| Compound | Space group | Case | Theory | Remark | Result |
|---|---|---|---|---|---|
| a free-standing (010) film of 6 cation layers cut from polar orthorhombic (Pca21) HfO2 | - | polar axis c, with 2 NH3 taken up on each face per 26 Å² cell | one-shot HSE06 on r²SCAN+rVV10 orbitals and geometries | this method missed its lab check; sensitive to the arrangement of H; the k-mesh can miss a band edge | bulk-referenced ionization potential (average of the two surfaces) 5.28 eV |
| amorphous phase of In-Ga-Zn-O with 2:1:2 cation stoichiometry | - | Zn atom (bonded to 4 O at 1.94 to 2.05 Å) (the higher in coupling of 2 such), defect-free, melt-quenched sample 5 | r²SCAN with semicore states | such values missed their lab check; a learned potential made the glass | ⁶⁷Zn quadrupole coupling constant (C_Q) 26.2 MHz |
| MgZnSe2 | P-4m2 | Ni on Mg's site, an ordered alloy | r²SCAN+rVV10 | - | closest nickel–selenium distance, charge state +1 2.37 Å; off-centre displacement of the Ni atom at charge +1 0.01 Å; closest nickel–selenium distance, charge state 0 2.41 Å; off-centre displacement of the Ni atom at charge 0 0.13 Å; closest nickel–selenium distance, charge state -1 2.40 Å; off-centre displacement of the Ni atom at charge -1 0.03 Å |
| bilayer of GaSe-type Ga2SSe (S-Ga-Ga-Se from the bottom) on SnS2 sliding from AbC AbbA to AbC BccB stacking | - | bottom-up stacking notation, uppercase anions, strained into a commensurate 1×1 cell | r²SCAN+rVV10 | not checked against measurements | lattice parameter 3.660 Å; in-plane biaxial strain of the SnS2 layer 0.13 %; biaxial strain of the GaSe-type Ga2SSe (S-Ga-Ga-Se from the bottom) layer -0.12 %; magnitude of the electrostatic potential step across a lone GaSe-type Ga2SSe layer on this lattice 0.216 V; change in electrostatic potential difference across the slab (vacuum above minus vacuum below) 7.2 mV; switchable vertical polarization in 2D (half the absolute difference in areal dipole density between the two states) 0.032 pC/m |
| decomposition of adsorbed CC(O)O to adsorbed CO2 and adsorbed atomic carbon on the Ir(100) surface | - | - | RPBE//rev-vdW-DF2 | - | reaction barrier measured from the adsorbed reactant 0.55 eV |
| Si | Fd-3m | interstitial Ca at the perfect 60° dislocation, Burgers vector 1/2⟨110⟩, line along ⟨110⟩, glide plane (111), core structure: glide set, with a 5/7 ring and its core atoms paired along the line, one defect per 15.4 Å of line | r2SCAN meta-GGA | not checked against measurements | bulk defect level (+2/+1) above Ev 0.57 eV |
| bare β-Si3N4(0001) | - | C atom (in CH3; bonded to 3 H, and to Si of the surface) of reacted SiMe3(NHSiMe3) (split into C5H16NSi2 (on N and Si) and CH3 (on Si)), coverage 0.67 per nm² | HSE06 ΔSCF on r²SCAN+rVV10 geometries | not checked against measurements; the surface is metastable, as it has a lower form; other products may be lower | core-level C 1s binding-energy shift (relative to C bonded to 3 H and Si in gaseous SiMe3(NHSiMe3)) -0.57 eV |
| orthorhombic HfSi2 (hafnium disilicide) | Cmcm, No. 63 | self-supporting film (orientation (110), thickness 0.47 nm), 8 atomic planes, both surfaces truncated at the Si plane 0.38 Å above the next Si plane, current in the [001] direction at 300 K | r2SCAN meta-GGA | not checked against measurements | conductance per unit width in the ballistic limit 4.13 G₀/nm; ballistic electrical conductance divided by cross-section area 0.676 ×10¹⁵ S/m²; ballistic conductance per unit area normalised by its bulk value 1.62; conductivity relative to bulk at the same constant relaxation time 1.33 |
| tetragonal ordered AlSb0.5As0.5 | P-4m2, No. 115 | Ca_Al, chemically ordered alloy, elemental reservoirs (Δμi = 0 for all species) | rev-vdW-DF2 with HSE06 band edges | not checked against measurements | E_form (EF at midgap) 0.28 eV; ground-state defect charge for EF − EV = Eg/2 -1 e |
| ZnSnO3 in non-crystalline form | - | reaction Zn-O + H2O → Zn-OH + H-O of one molecule with one Zn-O bond, one typical site with d(Zn–O) = 1.99 Å, CN(attacked Zn) = 4 O, CN(leaving O) = 4 Zn, ∠Zn–O–Zn = 90°, 109° and 113° to this bond | r²SCAN+rVV10 | barely checked against measurements; a learned potential made the glass; other bonds change too; probably about 0.2 eV too low, to judge by coupled cluster on molecules; the search is unsure in glasses with a metal; includes the molecule's move from another atom, where it may react more easily | transition-state energy above the molecule's lowest state beside the bond 2.02 eV |
| hexagonal TaN (tantalum mononitride) | P-62m, No. 189 | solute Au atoms, chemical potentials bounded by the elemental phases or spontaneous vacancy formation, competing compounds not considered | PBEsol on r²SCAN geometries | not checked against measurements; may not be converged with the cell's size; this route is in doubt | equilibrium Ea for interstitial diffusion from the ground-state site, Ta-rich 7.59 eV; equilibrium Ea for interstitial diffusion from the ground-state site, N-rich 10.28 eV |
| Si2H6 on the Si-terminated TiSi2(111) slab (Strukturbericht C54, initial I adatom density 5.9 per nm²) | - | periodic surface cell of 1.36 square nanometres | r²SCAN+rVV10//rev-vdW-DF2 | the same calculation in rev-vdW-DF2 missed its lab check on clean surfaces; an adsorbed state may be short-lived; the layer has a lower arrangement that the search missed; it binds differently on the clean surface | shift in adsorption energy vs. the clean surface (positive if weaker) 0.28 eV |
| amorphous InGaZnO4 with a low mass density of 5.24 g cm⁻³ | - | O atom (bonded to 3 In and 1 Zn; 2.74 Å from the defect) at an O vacancy with one H 2.5 Å away (charge -1; as H on metal; the missing O was bonded to 2 In and 2 Zn; the metals nearest to the vacant site are In at 1.7 Å, Zn at 1.8 Å, In at 2.1 Å, Zn at 2.3 Å and Ga at 3.4 Å) | r2SCAN meta-GGA | such values missed their lab check; a learned potential made the glass; it may ionize in a larger cell; metals trap two of the electrons, and in HSE06 such forms are almost never as stable as charge +1 | C_Q(¹⁷O) 1.87 MHz; quadrupolar asymmetry parameter ηQ 0.83 |
| transition state for the oxidative addition reaction RhH(CO)3 + Cl2 → RhHCl2(CO)3 in the gas phase | - | reaction path with spin multiplicity 1 | ωB97X-D3(BJ) | spin-contaminated | interatomic distance of the Cl–Cl bond undergoing cleavage 2.18 Å; breaking-bond Cl-Cl bond order (Mayer) 0.78; forming Rh–Cl bond length 2.76 Å; MBO of the forming Rh–Cl bond 0.32 |
| InP (F-43m) at a substitutional Hf doping level of 6.1×10²⁰ cm⁻³ (In-site dopant fraction x = 3.12%) | - | neutral dopants in a periodic supercell, lattice constants fixed at the undoped r2SCAN+rVV10 values, without SOC | LAK on r²SCAN geometries | not checked against measurements; the band is ill-defined, so it's taken as rigid; dopant states pin the Fermi level, so the carrier count is an estimate | Fermi energy EF above the conduction-band minimum (CBM) 0.202 eV |
| amorphous In-Ga mixed oxide with a molar In-to-Ga ratio of 2:1 | - | O atom (bonded to 3 Ga; 3.00 Å from the defect) at an O vacancy (charge +2; the missing O was bonded to 3 In and 1 Ga; nearest metals Ga at 1.8 Å, In at 2.1 Å, In at 2.1 Å, In at 2.6 Å and Ga at 3.8 Å) | r2SCAN meta-GGA | not checked against measurements; a learned potential made the glass; includes a lasting rearrangement of the glass; without the cell's charged background, about 0.2 eV higher per unit of positive charge; with the core hole its sign may differ | initial-state O 1s core-level shift (CLS) from the mean O binding energy in the defect-free film 0.34 eV; defect-induced initial-state shift in the O 1s binding energy of the same atom -0.12 eV |
| clean rutile TiO2(110) | - | N atom (in C6H18HfN3; bonded to 2 C and Hf) of reacted Hf(NMe2)4 (split into C6H18HfN3 (on O and Ti) and C2H6N (on Ti)), surface concentration Γ = 0.87 nm⁻² | PBEsol ΔSCF on r²SCAN+rVV10 geometries | its lab check passed, but had no case like this; other products may be lower | N 1s core-level binding energy (CLBE, from the surface's pre-adsorption vacuum level, aligned to one measured peak) 403.91 eV |
| reaction of W(C6H6)2 gas with 6 O2 gas to form solid tungsten, 12 CO(g) and 6 H2(g) | - | - | ωB97M(2) with measured sublimation enthalpies | the same calculation in ωB97M-V missed its lab check | ΔH_rxn(298 K) -16.61 eV |
| clean GaAs(111)A-2×2 | - | reaction AsH2C(CH3)3(g) → AsHC(CH3)3* + H* (dissociative adsorption; AsHC(CH3)3 goes to the Ga atom and H to the As atom) at two bonded surface atoms (bare Ga and bare As), 1.66 nm² cell | transition-state theory on ωB97M-V//r²SCAN+rVV10 | r2SCAN+rVV10 missed its lab check on barriers | log10[k(400 °C)/s⁻¹], starting from the adsorbed state 2.5; log10[k(550 °C)/s⁻¹], starting from the adsorbed state 4.4; log10[k(700 °C)/s⁻¹], starting from the adsorbed state 5.7 |
| YAG (Y3Al5O12) | Ia-3d | Cr on Al's site, on the 16a site with 6 O neighbours at a mean 1.92 Å | r2SCAN meta-GGA | - | unpaired electron count at charge +3 0.0; unpaired electron count at charge +2 1; unpaired electron count at charge +1 2; unpaired electron count at charge 0 3; unpaired electron count at charge -1 4; on-site magnetic moment of Cr in the +2 charge state, integrated over the PAW sphere 1.11 Bohr magnetons |
| gas-phase abstraction Mo((CH3)3CN)2(N(CH3)2)2 + OH → Mo(CH3C(CH2)(CH3)N)((CH3)3CN)(N(CH3)2)2 + H2O | - | - | transition-state theory with Eckart tunneling on PW6B95-D3(BJ)//ωB97X-D3(BJ) | not checked against measurements; overstated, as the saddle lies below the reactants | log10 of the bimolecular rate constant in cm³/(molecule·s) at 100 °C (high-pressure limit) -11.3; log10 of the bimolecular rate constant in cm³/(molecule·s) at 200 °C (high-pressure limit) -11.8; log10 of the bimolecular rate constant in cm³/(molecule·s) at 300 °C (high-pressure limit) -12.1; log10 of the bimolecular rate constant in cm³/(molecule·s) at 400 °C (high-pressure limit) -12.3 |
| amorphous phase of In-Ga-Zn-O with 5:1:3 cation stoichiometry | - | O atom (bonded to 2 In, 1 Ga and 1 Zn; 2.54 Å from the defect) at an O vacancy (charge +2; the missing O was bonded to 2 In and 2 Zn; nearest metals In at 2.3 Å, In at 2.5 Å, Zn at 2.5 Å, Zn at 2.7 Å and Zn at 2.8 Å) | HSE06 on r²SCAN geometries | such values missed their lab check; a learned potential made the glass; includes a lasting rearrangement of the glass | C_Q(¹⁷O) 1.17 MHz |
| amorphous phase of In-Ga-Zn-O with 2:3:1 cation stoichiometry | - | O atom (bonded to 2 In and 1 Ga; 3.24 Å from the defect) at an O vacancy holding one H (charge -1; as H on metal; the missing O was bonded to 2 In and 2 Ga; nearest metals In at 1.6 Å, In at 2.1 Å, Ga at 2.2 Å, Ga at 2.3 Å and Zn at 3.4 Å) | LAK on r²SCAN geometries | such values missed their lab check; a learned potential made the glass; metals trap two of the electrons, and in HSE06 such forms are almost never as stable as charge +1 | C_Q(¹⁷O) 6.32 MHz |
| homogeneous gas reaction in which Rh(CH3)2Cl and Al(CH3)3 swap ligands to yield Rh(CH3)3 and Al(CH3)2Cl | - | - | ωB97X-D3(BJ) | - | length of the newly formed Rh–C bond in the first product 1.97 Å; Mayer's bond order for the new rhodium-carbon bond in the first-listed product 1.07; Hirshfeld partial charge on the Rh atom of the first product 0.37 e; interatomic distance R(Al-Cl) of the newly created bond in the second product 2.11 Å; Mayer bond index for the Al-Cl bond formed in the second product 1.14; charge on the aluminum centre in the second product by Hirshfeld partitioning 0.58 e |